Computed values

r2SCAN+rVV10 predicts that BaYCuTeS2 (space group Cmcm, No. 63) has an average volume per atom of 26.9 Å³/atom. DFT-HSE06 gives PdSnS4 (space group P2/m, No. 10) a theoretical band-gap energy of 1.01 eV.